Calculated properties

r2SCAN+rVV10 gives rhombohedral RaPdCl6 (R-3m) a hole effective mass (harmonic mean over directions) of 1.462 mₑ.